transition-state theory on r²SCAN+rVV10 predicts that the reaction Si-H* + InMe3 → Si-InMe2* + CH4 (ligand exchange on a hydrogen-ended surface) on (110) face of silicon with one hydrogen atom chemisorbed on every outermost atom (lateral cell size 1.25 nm²) (remark: not checked against measurements) has a log10(k/s⁻¹) from the adsorbed state at 300 °C of 2.0 and a log10(k/s⁻¹) from the adsorbed state at 400 °C of 3.5.
transition-state theory on HSE06-D3(BJ)//r²SCAN+rVV10 predicts that the reaction O-AlMe2* + MeNH2 → O-AlMe(NHMe)* + CH4 (co-reactant's ligand exchange; following O-H* + AlMe3 → O-AlMe2* + CH4; the grafted Al is bonded to one O and one OH of the surface) on (101) face of α-cristobalite (SiO2) bearing 4.9 single silanols (≡Si–OH) per square nanometre (lateral cell size 1.63 nm²) (remark: r2SCAN+rVV10 missed its lab check on barriers) has a log10(k/s⁻¹) from the adsorbed state at 100 °C of -0.3, a log10(k/s⁻¹) from the adsorbed state at 200 °C of 2.3, a log10(k/s⁻¹) from the adsorbed state at 300 °C of 4.0 and a log10(k/s⁻¹) from the adsorbed state at 400 °C of 5.1.
transition-state theory on rev-vdW-DF2//r²SCAN+rVV10 predicts that the reaction (O)2Al(OiPr)* + H2O → (O)2Al(OH)* + iPrOH (co-reactant's ligand exchange; following O-H* + AlMe2(OiPr) → O-AlMe(OiPr)* + CH4 and then O-H* + O-AlMe(OiPr)* → (O)2Al(OiPr)* + CH4; the grafted Al is bonded to two O and one OH of the surface) on α-phase Al2O3(0001) surface after hydroxylation, with an areal density of bridging OH of 15.3 nm⁻² (lateral cell area of 1.37 nm²) (remark: r2SCAN+rVV10 missed its lab check on barriers; the products lie above the transition state) has a log10(k/s⁻¹) from the adsorbed state at 300 °C of 6.6 and a log10(k/s⁻¹) from the adsorbed state at 400 °C of 7.5.
transition-state theory on ωB97M-V//r²SCAN+rVV10 gives the reaction O-H* + O-Ti(OMe)3* → (O)2Ti(OMe)2* + MeOH (later ligand exchange; following O-H* + Ti(OMe)4 → O-Ti(OMe)3* + MeOH; the grafted Ti is bonded to one O and one OH of the surface) on hydroxylated anatase TiO2(001) surface with a terminal OH density of 4.7 nm⁻² (lateral cell area of 1.28 nm²) (remark: r2SCAN+rVV10 missed its lab check on barriers; may be largely strain; the products lie above the transition state) a base-10 logarithm of the barrier-crossing rate constant in s⁻¹ at 100 °C of 1.7, a base-10 logarithm of the barrier-crossing rate constant in s⁻¹ at 200 °C of 3.8, a base-10 logarithm of the barrier-crossing rate constant in s⁻¹ at 300 °C of 5.2 and a base-10 logarithm of the barrier-crossing rate constant in s⁻¹ at 400 °C of 6.2.
transition-state theory on HSE06-D3(BJ)//r²SCAN+rVV10 predicts that the reaction N2H4(g) → NH2* + NH2* (dissociative adsorption; NH2 goes to the Al atom and NH2 to the N atom) at two bonded surface atoms (bare Al and bare N) on adsorbate-free AlN(10-10) (lateral cell area of 1.23 nm²) (remark: r2SCAN+rVV10 missed its lab check on barriers; a lower path may exist; a spin crossing wasn't calculated; one fragment hasn't reached its own site) has a log10(k/s⁻¹) from the adsorbed state at 1100 °C of 8.7, a log10(k/s⁻¹) from the adsorbed state at 1350 °C of 9.7 and a log10(k/s⁻¹) from the adsorbed state at 1600 °C of 10.5.
transition-state theory on ωB97M-V//r²SCAN+rVV10 gives the etch step (*Si)2(*SiF)GeF + HF(g) → (*Si)2GeF2 + *SiHF (HF breaking the Ge-Si dimer bond) on Si0.5Ge0.5(100)-(2×1), with one F on each dimer atom (at a site where one Ge atom starts bonded to F at 1.74, Si at 2.40, Si at 2.41, Si at 2.46 Å, 1.22 nm² cell) (remark: r2SCAN+rVV10 missed its lab check on barriers; one random arrangement of the alloy) a log10(k/s⁻¹) from the adsorbed state at 25 °C of -17.3, a log10(k/s⁻¹) from the adsorbed state at 250 °C of -4.4 and a log10(k/s⁻¹) from the adsorbed state at 600 °C of 2.5.
transition-state theory on rev-vdW-DF2//r²SCAN+rVV10 gives the reaction SiH2Cl* → SiH2* + Cl* (decomposition of an adsorbed fragment; the group's Cl moves to a surface Ge atom that is three or more bonds from its site, and its Si atom bonds to a surface Ge atom that is two bonds from its site) at the two atoms of one dimer (Ge-SiH2Cl and Ge-Cl) on otherwise clean Ge(001)-2x1 strained in plane by −3.0% (lateral cell area of 2.41 nm²) (remark: r2SCAN+rVV10 missed its lab check on barriers; a higher saddle may lie on the way; a state with two lone dangling bonds may have a lower, spin-polarized form; other bonds change too; the reference surface relaxed to a lower form) a base-10 logarithm of the barrier-crossing rate constant in s⁻¹ at 300 °C of 3.5, a base-10 logarithm of the barrier-crossing rate constant in s⁻¹ at 400 °C of 4.8 and a base-10 logarithm of the barrier-crossing rate constant in s⁻¹ at 500 °C of 5.7.